SevenNet-0 (machine-learned potential) predicts that Li$_{2}$Na$_{2}$SeTe in P4mm (remark: without LO-TO splitting) has a highest-frequency Γ mode without LO–TO splitting of 318 1/cm.
PBEsol+U predicts that spinel ZnGa2O4 in Fd-3m (-0.8% uniaxial strain along [001]) has an electron effective mass of 0.24 m₀.
GGA-PBEsol gives Dy$_{4}$Se$_{3}$Si in I4/mmm (remark: doubtful: the run may have ended in a false, metastable or unconverged electronic or spin state) a DOS within ~0.2 eV of E$_{F}$ of 3.901 states/eV per atom, a degree of spin polarisation around E$_{F}$ of -95.43 % and a max. atomic spin moment m$_{s}$ of 4.653 μB.
WC predicts that niobium trialuminide (NbAl$_{3}$) in Pmm2 has a DOS within ~0.2 eV of E$_{F}$ of 0.377 states/eV per atom, an average Fermi velocity of 3.885 10⁵ m/s and a structural energy difference relative to the Pm-3m form of 24.74 meV per atom.